First-principles data

| crystal | space group | theory | remark | ΔH$_{mix}$ relative to Ba$_4$PI$_5$ (C2/m) and Ba$_4$PBr$_5$ (C2/m) [meV atom⁻¹] |
|---|---|---|---|---|
| Ba$_4$Br$_3$I$_2$P | Cm, No. 8 | PET-OMat-S (machine-learned potential) | doubtful: the cell and its end members may not have kept one structure | 7.611 |